DFT results

Ba2Sb2O5 (P21/c); PBEsol; shear modulus (Hill average) 28.10 GPa; Young's modulus (Hill average) 72.90 GPa; Poisson's ratio (Hill average) 0.297; longitudinal speed of sound in a polycrystal 3.914 km/s; transverse speed of sound in a polycrystal 2.103 km/s
MnHg3Se4 (P-42m); PBEsol; shear modulus (Hill average) 13.08 GPa; Young's modulus (Hill average) 36.22 GPa; elastic constant C11 61.69 GPa; elastic constant C12 48.65 GPa; elastic constant C13 46.99 GPa; elastic constant C33 62.72 GPa
Pt2SSe2Te (P3m1); BEEF-vdW; shear modulus (Hill average) 15.87 GPa; Young's modulus (Hill average) 39.16 GPa; elastic constant C11 114.3 GPa; elastic constant C12 36.21 GPa; elastic constant C13 8.73 GPa
rhombohedral Cd2Sc3InO8 (R-3m, rhombohedral); PBEsol; shear modulus (Hill average) 51.75 GPa; Young's modulus (Hill average) 139.2 GPa; highest zone-centre vibration of the computed cell 612.1 cm⁻¹; energy of mixing from CdIn2O4 and CdSc2O4 in the Fd-3m structure 19.76 meV/atom; Poisson's ratio (Hill average) 0.345; longitudinal speed of sound in a polycrystal 6.326 km/s
KRb3Mg4Bi4 (I4mm); PBEsol0; shear modulus (Hill average) 13.53 GPa; Young's modulus (Hill average) 33.55 GPa; highest zone-centre vibration of the computed cell 255.4 cm⁻¹; energy of mixing from RbMgBi and KMgBi in the P4/nmm structure 1.231 meV/atom; Poisson's ratio (Hill average) 0.240; longitudinal speed of sound in a polycrystal 2.824 km/s
orthorhombic In3AlSb3As (Pmm2, orthorhombic); PBEsol; shear modulus (Hill average) 22.64 GPa; Young's modulus (Hill average) 58.61 GPa; Poisson's ratio (Hill average) 0.295; Vickers hardness (empirical estimate) 3.418 GPa; longitudinal speed of sound in a polycrystal 3.809 km/s; transverse speed of sound in a polycrystal 2.055 km/s
tetragonal Sc2SbTe (P4/mmm, tetragonal); PET-OMAD-S (machine-learned potential); shear modulus (Hill average) 38.91 GPa; Young's modulus (Hill average) 98.56 GPa; elastic constant C11 116.6 GPa; elastic constant C12 76.33 GPa; elastic constant C13 16.21 GPa; elastic constant C33 182.2 GPa
KLi2As (R3m); BLYP; shear modulus (Hill average) 11.12 GPa; Young's modulus (Hill average) 28.03 GPa; elastic constant C11 57.05 GPa; elastic constant C12 10.20 GPa; elastic constant C13 0.60 GPa